bare W(110) surface, Mo(CO)6 adsorbed on a full inhibitor layer of hexanethiol (bound by HexSH → C6H13S* + ½ H2; 6.1 per nm²), less one molecule per cell,, supercell area of 1.48 nm²
functional: transition-state theory on r2SCAN+rVV10
remark: not checked against measurements; the reference layer relaxed to a lower form; with estimated vibrations
Arrhenius activation energy E<sub>a</sub>,des for desorption of the intact molecule, T = 250 °C: 0.38 eV
log10 of the prefactor of molecular desorption in s⁻¹ at 250 °C: 16.4
log10(k<sub>des</sub>/s⁻¹) for molecular desorption at 150 °C: 11.9
log10(k<sub>des</sub>/s⁻¹) for molecular desorption at 250 °C: 12.8